| Crystal | Space group | Method | Volume [Å³ per atom] |
|---|---|---|---|
| intermetallic LiNbOsPb | No. 216 | DFT (LDA) | 16.1 |
| ordered Ta1.5Nb1.5S2 | No. 38 | r2SCAN+D3(BJ) | 17.2 |